- monoclinic C6Te2F12 (P21/c, #14), (101) surface: r²SCAN+rVV10 surface formation energy 0.14 J m⁻²
- tetragonal Cu2MoO4 (I41/amd, #141), (100) surface: r2SCAN surface formation energy 0.29 J m⁻²
- orthorhombic NbMo (Cmmm, #65), (112) surface: r2SCAN surface formation energy 2.94 J m⁻²
- tetragonal PrNi2Ge2 (I4/mmm, #139), (103) surface, treated as non-magnetic: r2SCAN surface formation energy 1.15 J m⁻²
- rhombohedral Zn4Al (R-3m, #166), (0001) surface: r2SCAN surface formation energy 0.62 J m⁻²
- Tl3BO3 (P63/m), (0001) surface: r2SCAN surface formation energy 0.20 J m⁻²
- dry ice (CO2), (210) surface: r²SCAN+rVV10 surface formation energy 0.15 J m⁻²
- tetragonal SrSmAlO4 (I4mm, #107), (101) surface: r2SCAN surface formation energy 1.55 J m⁻²